Calculated properties

crystal	space group	system	functional	remark	result
P21/c monoclinic phase of Hf0.5Zr0.5O2 with Y dopants on 12.5% of cation sites and Nb co-dopants on 12.5%	-	stress-free, one quasi-random Hf12Zr12Y4Nb4O64 cell	r²SCAN+rVV10	not checked against measurements	total energy difference with respect to the polar Pca2_1 polymorph -20.0 meV per formula unit
β-silicon nitride	P6_3/m, no. 176	B-C pair (BSi–CN), charge +1, spin 1/2, on the N site with 3 Si at a mean 1.73 Å, about C1 symmetry, nucleus: Si with 3 N at 1.71 to 1.73 Å and 1 C at 1.88 Å, 1.88 Å from the atom with the most spin	DFT-HSE06	the isotropic part lacks core polarization	A_iso(²⁹Si) 26.4 MHz; anisotropic part b of the silicon-29 hyperfine interaction (where A∥ = a + 2b) -1.92 MHz